Within rev-vdW-DF2, the HfN(100) surface step HfNI(a) → HfI(a) + N(a) (Hf/N-terminated face) is found to have a Hf-N distance in the transition state (breaking bond) of 3.93 Å, a magnitude of the transition state's imaginary frequency (rigid slab) of 10 cm-1, a net Bader charge on the adsorbate in the transition state of -1.20 e and a zero-point correction to the forward barrier of -0.01 eV.